DFT results

## Pt3Ge2 (Cmcm), r2SCAN structure, axes a < c < b
PBEsol results
Sharvin conductance per unit area through the (001) plane: 0.515 ×10¹⁵ S/m²
Sharvin conductance per unit area through the (100) plane: 0.739 ×10¹⁵ S/m²
Sharvin conductance per unit area through the (010) plane: 0.484 ×10¹⁵ S/m²
Sharvin conductance per unit area through the (110) plane: 0.719 ×10¹⁵ S/m²
Sharvin conductance per unit area through the (101) plane: 0.693 ×10¹⁵ S/m²
Sharvin conductance per unit area through the (011) plane: 0.503 ×10¹⁵ S/m²

## a-InGaZnO4 at a low density of 5.24 g/cm³, O atom (bonded to 1 In and 2 Ga; 2.97 Å from the defect) at an O vacancy holding one H (charge +1; as H on metal; the missing O was bonded to 2 Ga and 2 Zn; nearest metals Ga at 1.8 Å, Ga at 1.9 Å, Zn at 2.6 Å, Zn at 3.3 Å and Zn at 3.6 Å)
r2SCAN results
remark: not checked against measurements; a learned potential made the glass; without the cell's charged background, about 0.2 eV higher per unit of positive charge; with the core hole its sign may differ
O 1s binding energy shift in the initial-state approximation, relative to the O mean in the pristine film: 0.52 eV
ΔE_B(O 1s, initial state) with respect to the same site in the defect-free cell: 0.04 eV

## bare (100)-oriented Ge surface reconstructed into a p(2×2) pattern of tilted dimers, reaction BCl3 → BCl2* + Cl*, 1.28 nm² periodic slab model
HSE06-D3(BJ)//r²SCAN+rVV10 results
remark: not checked against measurements
reaction energy before product desorption, relative to the separated reactants: -1.39 eV

## N at the Σ5 (310)[001] symmetric tilt grain boundary in fcc Cu, one solute atom per 0.81 nm²
PBEsol results
remark: only its sign in r2SCAN was checked against measurements
Rice-Wang strengthening energy per solute atom (positive = strengthening, negative = embrittling), solute in its most stable site on either fracture surface: -0.58 eV